DFT results

Si(100)-(2×1), with one OH and one H on each dimer, and every OH on the same side of the row, surface Si atom (bonded to 3 Si, and to C of the adsorbate; 1.5 Å below the adsorbate-free surface's top heavy atom) beside reacted AlMe3 (split into C2H7AlO (with OH from the slab, on O) and CH3 (on Si)), coverage 0.85 per nm² by r²SCAN+rVV10 (remark: other products may be lower) → shortest Si-Si bond distance 2.36 angstrom, max. Si-Si bond distance 2.41 angstrom, substrate–adsorbate bond distance d(Si–C) 1.88 angstrom